DFT results

| Formula | Symmetry | Functional | Result |
|---|---|---|---|
| IrCsS2 | P6_3/mmc, #194 | hybrid DFT (HSE06) | C13 38.77 GPa; C33 100.0 GPa; C44 34.12 GPa; VRH Poisson's ratio 0.256; polycrystalline longitudinal sound velocity 4.301 km/s; speed of sound (shear waves, polycrystal) 2.463 km/s |
| Ga2BeSiN4 | I-42m, #121 | DFT-PBEsol | C13 154.2 GPa; C33 324.8 GPa; C44 180.8 GPa; VRH Poisson's ratio 0.238; polycrystalline longitudinal sound velocity 8.791 km/s; speed of sound (shear waves, polycrystal) 5.158 km/s |
| Co3Pd2 | P4/mmm | DFT-PBEsol | C13 176.5 GPa; C33 292.0 GPa; C44 137.7 GPa; maximum local spin moment 1.905 μB; VRH Poisson's ratio 0.299; polycrystalline longitudinal sound velocity 5.780 km/s |
| Ti3TaO8 | R-3, #148 | DFT (r2SCAN) | C13 197.6 GPa; C33 335.5 GPa; C44 94.43 GPa; maximum local spin moment 0.274 μB; VRH Poisson's ratio 0.346; polycrystalline longitudinal sound velocity 7.757 km/s |